Calculated properties

aqueous cleavage of the Si-O bond of SiF3-OAl(OH)3⁻ (a cluster model of a silicate of Al) by water (helped by H3PO4), 3 further explicit waters, etchant at 1 mol/L, associative path / r2SCAN-D4/SMD//B3LYP-D4 (remark: this method missed its lab check; includes the metal's uptake of water; the metal may hold too few waters; forms with a further bridge, which can be much lower, were left out) / free energy of adduct intermediate IM3 with respect to the isolated reactants at 25 °C: -12.0 kJ/mol / free energy of the adduct INT4 relative to the isolated reactants at 25 °C: -7.4 kJ/mol / ΔG of the product complex vs. separated reactants (25 °C): -9.8 kJ/mol